Relaxed structures from a DFT study of Cd on Al's site at the threading mixed (a+c) dislocation in AlN (P63mc)

They can include metastable forms and reference structures, such as a clean host or a free molecule. Learned potentials proposed many of the starting structures, and made any amorphous part.

The defect in the dipole's cell (Al335CdN336, charge -1), relaxed in r2SCAN:
672
Lattice="18.421 -18.8895 1.8583 18.7425 18.8895 -2.6399 0 0 9.9566" pbc="T T T"
N 16.719 11.72 -1.479
N 22.894 11.658 -1.548
Al 27.496 7.225 -1.395
N 19.832 11.701 -1.433
N 15.442 14.45 -1.43
Al 25.94 9.85 -1.264
N 18.487 14.434 -1.255
N 21.562 14.381 -1.286
Al 13.499 9.954 -1.164
Al 24.437 7.208 -1.076
Al 26.072 4.579 -1.037
Al 15.111 7.207 -1.005
Al 22.874 9.874 -1.001
Al 24.46 12.52 -1.019
Al 15.161 12.681 -0.954
N 20.393 17.107 -0.982
N 17.308 17.181 -0.97
Al 18.261 7.215 -0.888
Al 21.367 7.205 -0.911
Al 16.657 9.918 -0.948
Al 19.784 9.901 -0.897
Al 27.878 2.025 -0.775
Al 16.834 4.517 -0.799
Al 19.958 4.52 -0.769
Al 23.037 4.521 -0.84
Al 18.294 12.614 -0.809
Al 21.402 12.575 -0.828
Al 31.373 1.271 -0.713
Al 24.838 1.852 -0.674
Al 34.482 0.989 -0.636
Al 18.679 1.821 -0.577
Al 21.764 1.82 -0.601
Al 16.939 15.341 -0.625
Al 20.069 15.291 -0.585
Al 29.571 -0.501 -0.536
Al 23.58 -0.878 -0.384
Al 26.647 -0.801 -0.396
N 31.869 4.661 -0.279
Al 18.901 18.017 -0.281
Al 9.44 0.452 -0.073
Al 33.419 3.706 -0.086
N 7.097 4.413 -0.016
Al 28.551 -3.475 0.052
Al 6.55 0.776 0.053
Al 3.491 0.867 0.059
Al 13.179 -3.685 0.242
N 8.838 7.097 0.301
Al 5.431 3.536 0.387
N 29.035 4.59 0.37
Al 30.309 -6.147 0.508
N 10.377 4.267 0.48
N 27.456 7.23 0.484
N 10.41 9.916 0.451
N 8.72 -4.672 0.638
Al 8.621 3.433 0.601
N 11.968 7.114 0.649
N 25.905 9.872 0.621
Al 11.77 -6.379 0.718
Al 7.198 6.207 0.7
N 7.173 -7.281 0.796
Al 30.605 3.741 0.799
N 26.06 4.557 0.843
N 24.42 7.208 0.811
N 13.526 9.945 0.754
Cd 31.88 -3.492 0.929
N 32.679 -1.361 0.927
Al 29.039 6.362 0.903
N 15.128 7.191 0.908
N 22.854 9.887 0.892
N 24.416 12.556 0.868
Al 10.259 -9.028 0.988
Al 10.274 -3.885 1.008
N 13.679 4.409 0.963
Al 10.367 6.125 1.04
N 18.271 7.208 1.016
N 21.367 7.201 0.985
Al 27.479 8.991 1.049
N 16.666 9.925 0.96
N 19.781 9.907 1.003
N 15.164 12.692 0.967
N 27.911 1.949 1.112
N 16.855 4.494 1.109
N 19.974 4.506 1.131
N 23.046 4.508 1.053
N 18.291 12.628 1.096
N 21.376 12.598 1.069
Al 8.745 -6.422 1.209
N 5.823 -4.578 1.166
N 31.336 1.556 1.174
N 24.858 1.826 1.225
Al 11.943 8.977 1.188
N 29.563 -0.516 1.341
N 34.499 1.091 1.271
N 12.501 1.609 1.329
N 15.605 1.761 1.315
N 18.699 1.801 1.325
N 21.784 1.803 1.299
Al 25.99 6.342 1.318
Al 13.538 11.789 1.341
N 20.031 15.327 1.316
N 16.938 15.38 1.292
Al 27.635 3.741 1.399
Al 13.558 6.259 1.415
Al 24.41 8.982 1.375
N 7.794 -1.973 1.498
N 20.52 -0.907 1.533
N 23.599 -0.898 1.516
N 26.657 -0.829 1.498
Al 12.161 3.439 1.54
Al 22.93 6.307 1.547
Al 15.079 9.026 1.453
Al 22.909 11.652 1.54
N 4.727 -1.836 1.602
N 11.317 -1.336 1.634
N 14.35 -0.997 1.638
N 17.437 -0.919 1.571
Al 34.279 -0.752 1.63
Al 24.619 3.634 1.645
Al 16.715 6.317 1.595
Al 19.84 6.313 1.634
Al 18.221 9.017 1.579
Al 21.331 8.992 1.553
Al 16.693 11.738 1.583
Al 19.825 11.693 1.644
N 18.868 18.063 1.617
N 22.326 -14.388 1.711
N 19.211 -14.336 1.73
Al 7.383 -3.754 1.73
N 22.333 -3.618 1.733
Al 15.322 3.583 1.717
Al 15.295 14.496 1.702
N 19.24 -3.614 1.758
N 25.451 -3.591 1.79
Al 31.325 -0.456 1.755
N 9.414 0.484 1.79
Al 18.451 3.615 1.776
Al 21.55 3.612 1.754
N 33.389 3.818 1.791
Al 18.449 14.405 1.81
Al 21.543 14.359 1.797
Al 18.834 -17.976 1.943
N 16.159 -14.266 1.894
N 20.935 -11.685 1.876
N 24.082 -11.737 1.931
N 22.55 -9.02 1.936
N 20.938 -6.317 1.878
N 24.061 -6.322 1.911
N 16.173 -3.635 1.87
N 28.596 -3.444 1.938
N 6.56 0.816 1.942
Al 23.367 0.918 1.938
Al 26.456 0.996 1.877
Al 29.519 1.351 1.908
N 17.839 -11.642 1.981
N 19.432 -8.99 1.965
N 17.843 -6.308 1.968
Al 4.392 -3.645 1.978
Al 14.127 0.834 2.012
N 3.512 0.898 1.958
Al 17.196 0.898 1.993
Al 20.28 0.907 1.976
Al 33.023 2.042 2.035
N 16.345 -8.979 2.142
N 25.695 -9.029 2.053
N 27.214 -6.26 2.081
N 13.154 -3.761 2.108
Al 17.291 17.135 2.1
Al 20.364 17.077 2.094
Al 20.732 -15.297 2.214
N 14.78 -6.343 2.194
Al 19.017 -1.802 2.211
Al 22.1 -1.8 2.183
Al 25.193 -1.764 2.189
Al 28.289 -1.631 2.173
Al 11.173 0.521 2.177
Al 17.666 -15.258 2.3
N 14.77 -11.611 2.265
Al 15.946 -1.825 2.287
Al 9.483 -1.484 2.332
Al 6.341 -1.02 2.277
Al 3.239 -0.924 2.331
N 5.454 3.571 2.294
Al 22.476 -12.618 2.426
Al 20.811 -4.506 2.379
Al 23.925 -4.498 2.396
Al 12.898 -1.971 2.399
Al 19.377 -12.581 2.456
Al 20.986 -9.902 2.515
N 13.27 -8.977 2.461
Al 19.407 -7.199 2.53
Al 22.507 -7.212 2.494
N 30.422 -6.115 2.458
Al 17.74 -4.506 2.459
Al 27.108 -4.404 2.524
N 8.636 3.435 2.491
Al 17.904 -9.879 2.627
Al 24.108 -9.93 2.555
Al 25.65 -7.193 2.592
N 11.719 -6.348 2.597
Al 8.19 1.592 2.648
N 30.43 3.749 2.583
N 7.223 6.221 2.609
Al 16.322 -12.536 2.654
N 11.732 -11.607 2.686
Al 27.25 -9.945 2.746
Al 16.347 -7.204 2.701
Al 14.72 -4.553 2.661
Al 5.108 1.741 2.654
Al 2.026 1.803 2.658
Al 28.805 -7.108 2.847
N 10.149 -3.668 2.778
Al 31.966 4.642 2.847
N 28.958 6.37 2.785
Al 14.842 -9.86 2.893
N 10.211 -9.003 2.868
N 27.426 8.98 2.934
Al 13.299 -7.214 3.021
Al 7.099 4.373 3.046
N 10.42 6.121 2.962
Al 13.296 -12.507 3.057
N 8.692 -6.368 3.088
Al 11.707 -4.561 3.111
N 11.976 8.955 3.105
Al 30.561 -4.317 3.18
N 32.205 -3.363 3.223
N 25.931 6.314 3.205
Al 11.792 -9.866 3.281
N 27.524 3.676 3.266
N 13.587 6.24 3.325
N 24.372 8.968 3.264
N 13.556 11.781 3.257
N 12.143 3.447 3.432
N 22.889 6.282 3.442
Al 8.807 7.084 3.36
N 15.099 9.015 3.364
N 21.314 8.984 3.449
N 22.894 11.657 3.43
Al 10.265 -7.256 3.459
N 34.25 -0.727 3.517
N 24.551 3.594 3.537
Al 29.089 4.628 3.473
N 16.713 6.299 3.5
N 19.817 6.294 3.534
N 18.224 9.01 3.481
Al 10.377 9.9 3.509
N 16.718 11.738 3.492
N 19.833 11.7 3.545
N 7.287 -3.67 3.596
N 31.312 -0.472 3.617
N 15.301 3.56 3.624
Al 10.421 4.296 3.564
Al 27.49 7.234 3.583
N 15.355 14.497 3.629
N 18.418 3.588 3.68
N 21.502 3.581 3.653
Al 11.951 7.126 3.71
Al 25.939 9.853 3.714
N 18.485 14.424 3.716
N 21.562 14.379 3.692
N 18.853 -17.936 3.845
Al 8.838 -4.632 3.755
N 23.319 0.88 3.839
N 26.415 0.951 3.779
N 29.504 1.316 3.793
Al 13.504 9.943 3.82
Al 7.222 -7.266 3.892
N 4.331 -3.601 3.869
N 14.101 0.798 3.907
N 17.161 0.864 3.892
N 20.237 0.873 3.876
N 33.021 2.072 3.915
Al 26.068 4.579 3.943
Al 24.435 7.209 3.903
Al 32.643 -1.626 3.97
Al 13.656 4.454 4.024
Al 15.113 7.206 3.975
Al 16.658 9.924 4.028
Al 22.874 9.874 3.978
Al 24.46 12.52 3.959
Al 15.152 12.658 4.035
N 20.392 17.104 3.997
N 17.315 17.168 4.002
N 20.751 -15.266 4.117
N 18.975 -1.835 4.11
N 22.061 -1.833 4.084
N 25.16 -1.801 4.091
N 28.257 -1.692 4.078
N 11.155 0.55 4.052
Al 23.036 4.521 4.139
Al 18.26 7.216 4.09
Al 21.367 7.204 4.067
Al 19.785 9.9 4.082
N 17.675 -15.209 4.195
N 15.905 -1.863 4.183
N 9.427 -1.381 4.234
N 6.287 -0.966 4.18
N 3.193 -0.877 4.231
Al 27.875 2.033 4.213
Al 16.835 4.517 4.179
Al 19.958 4.52 4.209
Al 18.299 12.609 4.174
Al 21.403 12.573 4.151
N 22.488 -12.595 4.328
Al 5.835 -4.602 4.263
N 20.78 -4.529 4.279
N 23.907 -4.522 4.302
N 12.88 -2.025 4.278
Al 34.487 1 4.332
Al 31.384 1.283 4.302
Al 24.839 1.85 4.306
N 19.378 -12.555 4.352
N 20.98 -9.893 4.415
N 19.381 -7.206 4.425
N 22.495 -7.22 4.398
N 17.698 -4.533 4.352
N 27.091 -4.454 4.444
Al 29.582 -0.495 4.44
Al 12.502 1.676 4.399
Al 15.59 1.793 4.39
Al 18.68 1.821 4.401
Al 21.765 1.82 4.377
Al 16.975 15.343 4.367
Al 20.07 15.288 4.394
N 16.309 -12.501 4.54
N 17.883 -9.867 4.519
N 24.115 -9.927 4.462
N 25.651 -7.213 4.505
N 14.659 -4.587 4.544
N 8.141 1.655 4.539
Al 17.37 -17.018 4.579
N 16.305 -7.212 4.59
Al 7.741 -2.047 4.597
Al 17.423 -0.894 4.649
Al 20.504 -0.889 4.611
Al 23.587 -0.879 4.594
Al 26.663 -0.808 4.58
N 1.987 1.848 4.557
N 5.071 1.788 4.553
N 27.27 -9.965 4.661
Al 4.695 -1.87 4.679
Al 11.288 -1.216 4.729
Al 14.338 -0.953 4.714
N 31.896 4.699 4.712
Al 18.902 18.014 4.699
Al 19.249 -14.367 4.814
Al 22.346 -14.417 4.785
N 14.807 -9.852 4.778
N 28.819 -7.161 4.76
Al 19.231 -3.595 4.836
Al 22.321 -3.599 4.807
N 13.259 -12.478 4.936
N 13.243 -7.236 4.905
Al 25.445 -3.568 4.856
Al 9.44 0.452 4.905
Al 33.424 3.715 4.9
Al 16.218 -14.299 4.989
Al 20.951 -11.697 4.954
Al 24.076 -11.749 4.999
Al 19.445 -8.987 5.046
Al 22.546 -9.017 5.01
Al 20.934 -6.303 4.956
Al 24.047 -6.307 4.984
N 11.623 -4.637 4.98
N 30.324 -4.349 5.011
Al 16.174 -3.607 4.955
Al 6.55 0.775 5.031
Al 3.493 0.867 5.038
N 7.097 4.411 4.962
Al 17.877 -11.654 5.068
Al 25.675 -9.029 5.119
Al 17.852 -6.293 5.051
Al 27.188 -6.252 5.148
Al 28.619 -3.477 5.072
N 11.744 -9.875 5.162
Al 16.376 -8.974 5.23
Al 13.18 -3.684 5.219
N 10.207 -7.282 5.339
Al 14.802 -6.321 5.288
N 28.988 4.641 5.331
N 8.835 7.091 5.277
Al 14.831 -11.62 5.354
Al 5.431 3.535 5.365
N 10.4 9.896 5.424
Al 30.347 -6.181 5.515
N 10.377 4.265 5.457
N 27.445 7.247 5.464
Al 13.315 -8.986 5.556
N 8.72 -4.671 5.616
Al 8.621 3.431 5.579
N 11.967 7.109 5.627
N 25.901 9.878 5.599
Al 11.769 -6.378 5.696
Al 30.568 3.87 5.723
Al 7.196 6.204 5.678
N 13.522 9.935 5.736
Al 11.788 -11.624 5.784
N 7.173 -7.279 5.774
N 26.057 4.558 5.824
N 24.416 7.21 5.789
N 24.414 12.558 5.847
N 32.649 -1.561 5.886
N 13.679 4.407 5.941
Al 29.025 6.395 5.89
N 15.128 7.188 5.887
N 16.668 9.92 5.934
N 22.852 9.888 5.87
N 15.157 12.654 5.935
Al 10.257 -9.024 5.965
Al 10.274 -3.883 5.986
N 23.045 4.508 6.031
Al 10.365 6.122 6.018
N 18.271 7.207 5.994
N 21.366 7.202 5.963
Al 27.474 9.002 6.03
N 19.78 9.907 5.982
N 21.374 12.598 6.047
N 5.822 -4.578 6.145
Al 32.287 -3.395 6.06
N 27.924 1.955 6.095
N 16.855 4.493 6.087
N 19.974 4.505 6.109
N 18.286 12.627 6.078
Al 8.744 -6.42 6.187
N 34.498 1.05 6.235
N 31.407 1.405 6.198
N 24.862 1.825 6.204
Al 11.939 8.97 6.167
N 29.556 -0.546 6.313
N 12.501 1.608 6.308
N 15.605 1.761 6.293
N 18.7 1.801 6.303
N 21.786 1.803 6.277
Al 25.985 6.345 6.296
Al 13.516 11.785 6.325
N 20.025 15.325 6.294
N 16.931 15.382 6.255
Al 27.634 3.748 6.387
Al 13.558 6.258 6.393
Al 15.078 9.024 6.431
Al 24.408 8.984 6.354
N 17.333 -16.979 6.475
N 7.794 -1.972 6.477
N 17.437 -0.919 6.55
N 20.52 -0.907 6.511
N 23.6 -0.899 6.493
N 26.66 -0.837 6.475
Al 12.161 3.439 6.518
Al 22.929 6.307 6.526
Al 21.33 8.992 6.532
Al 22.907 11.653 6.519
N 4.727 -1.837 6.58
N 11.318 -1.336 6.612
N 14.351 -0.997 6.617
Al 34.268 -0.79 6.575
Al 24.617 3.633 6.623
Al 16.715 6.316 6.573
Al 19.839 6.313 6.612
Al 18.221 9.015 6.557
Al 16.689 11.728 6.571
Al 19.823 11.694 6.625
N 18.863 18.06 6.596
N 22.326 -14.388 6.689
N 19.213 -14.333 6.709
Al 7.382 -3.753 6.708
N 19.24 -3.613 6.735
N 22.334 -3.617 6.71
Al 31.32 -0.522 6.724
Al 15.322 3.583 6.695
Al 21.55 3.612 6.732
Al 15.276 14.46 6.657
N 16.174 -3.634 6.848
N 25.455 -3.593 6.762
N 9.414 0.483 6.768
Al 18.451 3.615 6.754
N 33.399 3.786 6.771
Al 18.438 14.406 6.8
Al 21.54 14.359 6.776
Al 18.836 -17.975 6.922
N 16.162 -14.26 6.874
N 20.936 -11.685 6.854
N 24.081 -11.739 6.908
N 19.433 -8.989 6.943
N 22.55 -9.02 6.914
N 17.844 -6.306 6.946
N 20.938 -6.316 6.856
N 24.06 -6.323 6.889
N 6.56 0.815 6.921
N 3.513 0.897 6.936
Al 23.369 0.918 6.916
Al 26.465 0.994 6.852
Al 29.556 1.35 6.872
N 17.842 -11.64 6.96
N 25.692 -9.034 7.03
Al 4.391 -3.646 6.956
N 28.62 -3.476 6.966
Al 14.127 0.833 6.99
Al 17.197 0.898 6.971
Al 20.281 0.907 6.954
Al 33.036 2.005 7.009
N 16.348 -8.975 7.119
N 27.208 -6.273 7.058
N 13.154 -3.76 7.086
Al 17.285 17.129 7.081
Al 20.361 17.075 7.073
Al 20.734 -15.297 7.193
N 14.777 -11.599 7.24
N 14.781 -6.341 7.172
Al 19.017 -1.801 7.189
Al 22.1 -1.799 7.161
Al 25.191 -1.764 7.165
Al 28.283 -1.634 7.161
Al 11.173 0.52 7.156
Al 17.669 -15.253 7.279
Al 15.946 -1.824 7.265
Al 9.482 -1.483 7.311
Al 6.34 -1.02 7.256
Al 3.239 -0.925 7.309
N 5.454 3.57 7.273
Al 19.378 -12.579 7.435
Al 22.476 -12.618 7.404
N 13.272 -8.973 7.44
N 30.39 -6.196 7.409
Al 17.741 -4.505 7.437
Al 20.811 -4.506 7.357
Al 23.923 -4.498 7.372
Al 12.898 -1.971 7.378
Al 20.986 -9.902 7.494
Al 24.105 -9.932 7.533
Al 19.407 -7.198 7.508
Al 22.506 -7.212 7.473
Al 27.081 -4.421 7.505
N 8.635 3.434 7.469
N 30.43 3.71 7.493
Al 16.324 -12.532 7.632
Al 17.905 -9.877 7.606
Al 25.643 -7.2 7.571
N 11.719 -6.346 7.575
Al 14.72 -4.552 7.639
Al 8.19 1.592 7.627
Al 5.108 1.741 7.632
Al 2.025 1.801 7.636
N 7.222 6.22 7.587
N 11.731 -11.597 7.665
Al 27.244 -9.955 7.724
Al 16.348 -7.201 7.68
N 10.208 -8.998 7.846
Al 28.79 -7.141 7.83
N 10.149 -3.666 7.756
Al 31.968 4.606 7.812
N 28.967 6.351 7.771
Al 14.846 -9.852 7.871
Al 30.358 -4.329 7.923
N 32.142 -3.47 7.933
N 10.419 6.12 7.941
N 27.428 8.975 7.914
Al 13.306 -12.474 8.042
Al 13.3 -7.211 7.999
Al 7.098 4.372 8.025
N 8.691 -6.366 8.066
Al 11.707 -4.559 8.09
N 11.971 8.954 8.084
N 25.932 6.314 8.182
N 24.372 8.967 8.243
N 13.532 11.798 8.244
Al 11.791 -9.857 8.259
N 27.534 3.679 8.251
N 13.585 6.239 8.304
Al 8.806 7.082 8.34
N 15.094 9.017 8.342
Al 10.265 -7.253 8.438
N 12.143 3.446 8.411
N 22.89 6.283 8.42
N 21.314 8.984 8.428
N 34.243 -0.744 8.462
N 24.553 3.595 8.515
Al 10.421 4.296 8.543
Al 29.121 4.599 8.465
N 16.712 6.299 8.479
N 19.818 6.293 8.513
N 18.225 9.005 8.46
Al 10.371 9.896 8.492
N 7.286 -3.669 8.575
N 31.291 -0.519 8.589
N 15.301 3.56 8.602
N 21.503 3.581 8.631
Al 8.837 -4.63 8.733
N 18.418 3.588 8.658
Al 11.95 7.127 8.688
N 18.854 -17.941 8.823
N 4.328 -3.6 8.848
N 23.317 0.881 8.817
N 26.41 0.952 8.753
N 29.501 1.302 8.753
Al 7.219 -7.262 8.871
N 14.101 0.798 8.885
N 17.16 0.864 8.87
N 20.235 0.873 8.855
N 33.022 2.049 8.888
Al 32.661 -1.585 9.022
N 11.155 0.55 9.031
Al 13.656 4.454 9.002
N 20.751 -15.268 9.095
N 18.973 -1.835 9.088
N 22.056 -1.833 9.062
N 25.148 -1.801 9.068
N 28.234 -1.683 9.057
N 17.674 -15.221 9.174
Al 5.833 -4.6 9.242
N 15.904 -1.864 9.161
N 9.426 -1.38 9.212
N 6.286 -0.966 9.158
N 3.19 -0.877 9.209
N 19.376 -12.559 9.331
N 22.487 -12.596 9.307
N 17.695 -4.534 9.33
N 20.775 -4.53 9.256
N 23.89 -4.523 9.278
N 12.879 -2.026 9.257
N 20.978 -9.895 9.393
N 24.112 -9.929 9.44
N 19.379 -7.208 9.404
N 22.491 -7.222 9.376
N 27.029 -4.463 9.409
Al 12.502 1.676 9.378
Al 15.589 1.793 9.368
N 16.307 -12.508 9.518
N 17.882 -9.87 9.498
N 25.641 -7.218 9.483
N 14.657 -4.588 9.523
N 8.141 1.655 9.518
N 1.985 1.847 9.535
N 5.07 1.789 9.532
Al 17.365 -17.034 9.552
N 27.265 -9.971 9.64
N 16.303 -7.215 9.569
Al 7.74 -2.046 9.575
Al 17.421 -0.894 9.627
Al 20.501 -0.888 9.589
N 28.795 -7.18 9.746
Al 4.693 -1.869 9.657
Al 11.287 -1.216 9.707
Al 14.337 -0.954 9.692
Al 19.248 -14.371 9.791
Al 22.345 -14.418 9.764
N 14.806 -9.86 9.758
N 30.129 -4.417 9.753
Al 19.227 -3.596 9.815
Al 22.312 -3.599 9.786
Al 25.418 -3.567 9.84
N 13.26 -12.497 9.918
Al 20.949 -11.699 9.933
N 13.242 -7.239 9.884
Al 20.931 -6.304 9.934
Al 16.173 -3.608 9.933
Al 16.218 -14.309 9.966
Al 24.076 -11.75 9.978
Al 17.875 -11.658 10.046
Al 19.444 -8.989 10.025
Al 22.545 -9.018 9.988
Al 17.85 -6.295 10.03
Al 24.042 -6.307 9.962
N 11.623 -4.639 9.958
N 11.744 -9.882 10.14
Al 25.673 -9.031 10.098
Al 27.174 -6.25 10.125
Al 16.374 -8.978 10.209
Al 14.83 -11.63 10.338
N 10.207 -7.284 10.318
Al 14.801 -6.323 10.267
Al 13.314 -8.99 10.535
Al 11.793 -11.632 10.766
N 17.327 -16.989 11.45
